{"formula": "HCO* dissociation to CH* + O* at the (0001) surface of cobalt", "xc": "rev-vdW-DF2", "remark": "this method missed its lab check", "energy barrier for the surface reaction from the adsorbed initial state [eV]": 0.65}
{"formula": "elementary step AlCl3F* → AlCl3* + F* at the Al/Rh-terminated (110) surface of RhAl", "xc": "r2SCAN+rVV10//rev-vdW-DF2", "remark": "the same calculation in rev-vdW-DF2 missed its lab check; only an estimate, as no saddle converged", "energy barrier for the surface reaction from the adsorbed initial state [eV]": 1.27}
{"formula": "the reaction Ru(dmpd)* → Ru(CH3C(CH2)CC(CH2)CH3)* + H* on Ru(10-11)", "case": "dmpd: 2,4-dimethylpentadienyl", "xc": "r2SCAN+rVV10//rev-vdW-DF2", "remark": "the same calculation in rev-vdW-DF2 missed its lab check", "energy barrier for the surface reaction from the adsorbed initial state [eV]": 0.88}
{"formula": "surface reaction HCO* → CH* + O* on the Si-terminated PtSi(011) surface (axes b < a < c)", "xc": "optB88-vdW//rev-vdW-DF2", "remark": "the same calculation in rev-vdW-DF2 missed its lab check", "energy barrier for the surface reaction from the adsorbed initial state [eV]": 1.20}
{"formula": "elementary step cyclo[CH2CH2CH2CH2CH2CH]* ⟶ cyclo[CH2CH2CH2CH2CHCH]* + H* on the Ru/Si-terminated (110) facet of RuSi in the CsCl structure", "xc": "RPBE//rev-vdW-DF2", "energy barrier for the surface reaction from the adsorbed initial state [eV]": 0.94}
{"formula": "cyclopentadiene dehydrogenation (CpH* → (Cp)* + H*) on Mo(111)", "xc": "optB88-vdW//rev-vdW-DF2", "remark": "the same calculation in rev-vdW-DF2 missed its lab check", "energy barrier for the surface reaction from the adsorbed initial state [eV]": 0.51, "TS energy vs. gas-phase reactant [eV]": -1.72}
{"formula": "Ir(CH2CHCH2)(CH2CHCH)* dissociation into Ir(CH2CHCH2)* and CH2CHCH* on the Al/Ir-terminated IrAl(110) surface", "xc": "optB88-vdW//rev-vdW-DF2", "remark": "the same calculation in rev-vdW-DF2 missed its lab check", "energy barrier for the surface reaction from the adsorbed initial state [eV]": 1.17}
{"formula": "NCCN* dissociation to CCN* + N* at the (111) surface of iridium", "xc": "r2SCAN+rVV10//rev-vdW-DF2", "remark": "the same calculation in rev-vdW-DF2 missed its lab check", "energy barrier for the surface reaction from the adsorbed initial state [eV]": 0.87}